Task: estimate the r2SCAN+U+rVV10 result for orthorhombic Bi2AlO5 in Pmc2_1, No. 26 (nonmagnetic calculation).
Answer: heat of formation -1.89 eV atom⁻¹

Task: estimate the r2SCAN+U result for K2TiF6 in P-3m1.
Answer: heat of formation -3.51 eV atom⁻¹

Task: estimate the r2SCAN+rVV10 result for monoclinic ZrNb2O7 in C2/c, No. 15.
Answer: heat of formation -3.17 eV atom⁻¹

Q: What does r2SCAN give for Pt3AlO2 in R-3m?
A: The heat of formation is -1.30 eV atom⁻¹.